Calculated properties

| Formula | Case | Theory | Remark | Result |
|---|---|---|---|---|
| an extra N atom in amorphous Ir45Ta55 | in one cell, at the most stable site, with nearby atoms Ta 2.08, Ta 2.12, Ta 2.18, Ta 2.23, Ta 2.31, Ta 2.48 Å away, without zero-point energy | PBEsol on rescaled r²SCAN geometries | not checked against measurements; a learned potential made the glass | energy change per atom on dissolving from N2 gas into the most stable site -2.91 eV |
| the aqueous cleavage of the Si-H bond of SiH(SiH3)2-H (a cluster model of silicon) by HF2⁻ | 1 further explicit water, etchant at 1 mol/L, associative path | B3LYP-D4/C-PCM | this method missed its lab check; rough, as its top isn't a saddle; with so few waters the barrier may be far off | free energy difference at 25 °C between the two points that fix the ωB97M-V barrier (upper minus lower) 91.3 kJ mol⁻¹ |